Calculated properties

[r2SCAN-L] Cr3Si-type Nb₃Rh: density of electronic states g(E) within roughly 0.4 eV on either side of the Fermi level = 0.910 states/eV per atom